Computed values

According to r²SCAN, Cu2Ag7 (P-31m) (at 3 GPa) has a cell length a of 4.883 Å, a lattice parameter c of 6.837 Å, a volumetric mass density of 10.38 g/cm^3, a mean nearest-neighbour (NN) spacing of 2.747 Å, a shortest Ag nearest-neighbour distance of 2.745 Å and a distance from Ag to its farthest first-shell neighbor of 2.913 Å. According to MS-PBEl, Y6In3O2 (I4/mmm) has an average DOS within approximately ±0.4 eV of the Fermi level of 0.520 states/eV per atom. At the r²SCAN level, BaCuZn3 (Pm-3m) shows a bulk modulus of 51 GPa. According to MS1, Hf3V (Cmcm) has an average DOS within approximately ±0.2 eV of the Fermi level of 1.210 states/eV per atom.